We ran transition-state theory on HSE06-D3(BJ)//r2SCAN+rVV10 on the reaction O-H* + Mo(cht)(CO)3 → O-Mo(CO)3(cht·H)* (Mo(cht)(CO)3 = tricarbonyl(cycloheptatriene)molybdenum) at a full inhibitor layer of trimethoxy(propyl)silane (bound by Si(nPr)(OMe)3 + H* → SiC5H13O2* + CH4O; 2.8 per nm²), less one molecule per cell, on amorphous SiO2 with 4.1×10¹⁴ OH/cm² (at a gas pressure of 10 Pa, in a 1.45 nm² simulation cell) (remark: not checked against measurements; an unconfirmed saddle; one patch of a glass that a learned potential made; the product can fall back, so it assumes a further step that takes 1 s; the slab has a lower form; with estimated vibrations) and found that its log10 of the net rate per site in s⁻¹ at 150 °C, ignoring competing reactions is -11.7, its log10 of the net rate per site in s⁻¹ at 250 °C, ignoring competing reactions is -12.2 and its log10 of the net rate per site in s⁻¹ at 350 °C, ignoring competing reactions is -12.5.
We ran transition-state theory on optB88-vdW//r2SCAN+rVV10 on the reaction [C5H7O2]* + HfCp2Cl2 → Cl* + [C5H7O2]Hf(C5H5)2Cl* (HfCp2Cl2 = dichlorobis(cyclopentadienyl)hafnium) at a full inhibitor layer of acetylacetone (enol) (bound by Hacac → C5H7O2* + ½ H2; 2.7 per nm²) on W(110) (clean surface) (at a gas pressure of 10 Pa, in a 1.48 nm² simulation cell) (remark: not checked against measurements; an unconfirmed saddle; with estimated vibrations) and found that its log10 of the net rate per site in s⁻¹ at 150 °C, ignoring competing reactions is -19.2, its log10 of the net rate per site in s⁻¹ at 250 °C, ignoring competing reactions is -15.9 and its log10 of the net rate per site in s⁻¹ at 350 °C, ignoring competing reactions is -14.5.
We ran transition-state theory on r2SCAN+rVV10 on the reaction SiMe2Cl2 → SiC2H6* + Cl* + Cl* (SiMe2Cl2 = dichlorodimethylsilane) on Ru(0001) (clean surface) (at a gas pressure of 10 Pa, in a 1.01 nm² simulation cell) (remark: this method missed its lab check on sticking probabilities; with estimated vibrations) and found that its log10 of the net rate per site in s⁻¹ at 150 °C, ignoring competing reactions is 4.0, its log10 of the net rate per site in s⁻¹ at 250 °C, ignoring competing reactions is 3.4, its log10 of the net rate per site in s⁻¹ at 350 °C, ignoring competing reactions is 2.9 and its log10 of the net rate per site in s⁻¹ at 450 °C, ignoring competing reactions is 2.5.
We ran transition-state theory on rev-vdW-DF2//r2SCAN+rVV10 on the reaction N-H* + MoO2Cl2 → N-MoO2Cl* + HCl at a full inhibitor layer of acetylacetone (enol) (bound by Hacac + NH2* → C5H7O2* + NH3; 3.4 per nm²) on amorphous Si3N4 with surface densities of 4.3 NH2 and 4.3 NH per nm² (at a gas pressure of 10 Pa, in a 1.16 nm² simulation cell) (remark: not checked against measurements; from a constrained structure, not a true saddle; its edge-sharing tetrahedra may be unusually reactive; one patch of a glass that a learned potential made; the final products' energy is unknown; the slab has a lower form; with estimated vibrations) and found that its log10 of the net rate per site in s⁻¹ at 250 °C, ignoring competing reactions is -30.6, its log10 of the net rate per site in s⁻¹ at 400 °C, ignoring competing reactions is -23.9 and its log10 of the net rate per site in s⁻¹ at 550 °C, ignoring competing reactions is -19.5.
When the reaction Mo(CO)6 → Mo(CO)5* + CO at a full inhibitor layer of benzotriazole (bound by benzotriazole + OH* → C6H4N3* + H2O; 3.6 per nm²) on amorphous Al2O3 with 7.2 OH per nm² (1.11 nm² cell, gas at 10 Pa) is calculated with transition-state theory on HSE06-D3(BJ)//r2SCAN+rVV10 (remark: not checked against measurements; from a constrained structure, not a true saddle; one patch of a glass that a learned potential made; the final products' energy is unknown; the slab has a lower form; with estimated vibrations), the log10 of the net rate per site in s⁻¹ at 150 °C, ignoring competing reactions is -68.9, the log10 of the net rate per site in s⁻¹ at 250 °C, ignoring competing reactions is -55.8 and the log10 of the net rate per site in s⁻¹ at 350 °C, ignoring competing reactions is -46.8.
We ran transition-state theory on ωB97M-V//r2SCAN+rVV10 on the reaction C5H13O2Si* + H* → C3H8 + C2H6O2Si* at a full inhibitor layer of trimethoxy(propyl)silane (bound by Si(nPr)(OMe)3 + H* → SiC5H13O2* + CH4O; 2.5 per nm²) on amorphous HfO2 with 6.7×10¹⁴ OH/cm² (lateral cell area: 1.19 nm²) (remark: r2SCAN+rVV10 missed its lab check on layers' densities and losses; one patch of a glass that a learned potential made; the loss may only thin the layer; with estimated vibrations) and found that its log10 of the net rate per site in s⁻¹ at 150 °C, ignoring competing reactions is -13.5, its log10 of the net rate per site in s⁻¹ at 250 °C, ignoring competing reactions is -8.2, its log10 of the net rate per site in s⁻¹ at 350 °C, ignoring competing reactions is -4.5 and its log10 of the net rate per site in s⁻¹ at 450 °C, ignoring competing reactions is -1.9.